DFT results

rocksalt-TiC(001)/fcc-Rh(111) interface, stacking from bottom to top, 10:15 coincidence cell, strain ≤ 1%, close-packed rows rotated by 4° from one crystal to the next / r2SCAN (remark: an idealized interface) / interlayer spacing (between the lower TiC and the upper Rh) 2.15 Å / shortest C–Rh distance across the interface between the lower TiC and upper Rh slabs 2.08 angstrom / shortest Ti–Rh distance across the interface between the lower TiC and upper Rh slabs 2.49 angstrom
Cu2O(100) surface bearing 5.6 bridging OH groups per nm², representing the native oxide of copper, reaction O-H* + MoO2Br2 → O-MoO2Br* + HBr, 1.43 nm² slab cell, gas phase at 10 Pa / transition-state theory on r2SCAN+rVV10 (remark: not checked against measurements) / Arrhenius activation energy for product desorption into the gas phase at 250 °C 0.40 eV / log10 of the prefactor of desorption of the gaseous product in s⁻¹ at 250 °C 14.9 / decadic logarithm of the rate constant for release of the gaseous product from the surface in s⁻¹ at 250 °C 11.1
magnesium-doped wurtzite ZnO (25% of cation sites), zero stress, single Zn36Mg12O48 SQS, lowest-energy unconstrained switching path found, 48 f.u. reversed / HSE06 on r2SCAN+rVV10 geometries / theoretical VBM–CBM gap (at the transition state) 3.2 eV
alpha-phase Al2O3 with a clean exposed (0001) plane, ordered monolayer of the thiol C12H23F3S (R-SH → RS* + H*, R = 12,12,12-trifluorododecyl, H* on a surface anion), 3.83 × 10¹⁴ molecules/cm², 3 per cell / rev-vdW-DF2 (remark: this kind of calculation missed its lab check; such tilts were far too large; includes a rearrangement of the surface; a surface atom has sunk, which raises the work function, and another form may be as low) / average inclination of the tails to the substrate normal 47.7 degrees